First-principles data

* FeCo4Ga3 [R-3m]: PBEsol+DMFT largest lasting moment of a d shell in the paramagnet 2.559 μB, largest instantaneous moment of a d shell 2.765 μB
* vacancy-ordered double perovskite K2TiCl6 (111) surface [Fm-3m], 16.9 Å film: HISS electron affinity 4.08 eV
* MgAs3P [Pc]: GW (G0W0 from r2SCAN) calculated band gap 0.78 eV
* TiNb2Ga2, slab cut parallel to the (100) plane, about 14 Å thick (on the ordered crystal's own axes), with In for the outermost Ga: DFT (r2SCAN) calculated band gap 0.00 eV
* Fr2WF6 [Fm-3m], Sb_W center, 1 in 4: PET-MAD-S 1.6 (machine-learned potential) substitution energy -1.19 eV
* CaMgAl4 [F-43m], Cd_Al center, 6.25% Cd: DFT (r2SCAN) lattice constant a 7.850 Å, mean distance from the doped site to its 6 nearest neighbours 2.834 Å, change in volume per atom 1.173 %
* CaZn3F8 [Cm], neutral F_i center, 36-atom cell, from the pure elements: SevenNet-l3i5 (machine-learned potential) formation energy -0.43 eV
* Sr3Ti2RhO9 [P-3m1], Fe substituting for Ti, 1 in 6: DFT (r2SCAN) (remark: doubtful: the run may have ended in a false, metastable or unconverged electronic or spin state) substitution energy 6.53 eV
* ZrV3Co2 [Fmm2]: PET-OMat-S (machine-learned potential) volume 14.0 Å³/atom
* K3InBr4 [I4/mmm], neutral V_Br center (next to 1 In and 5 K), 32-atom cell, from the pure elements: DFT-LDA (remark: doubtful: it includes the strain energy of another functional's geometry) formation energy 4.52 eV
* ordered CdSe0.75Te0.25 [P-4m2], neutral Te_Se center (site 2 of 2), 32-atom cell, from the pure elements: vdW-DF-cx (remark: doubtful: it includes the strain energy of another functional's geometry) formation energy 0.57 eV
* BaSr2O3 (100) surface [Immm], 7.4 Å film: HISS calculated smallest direct gap 3.341 eV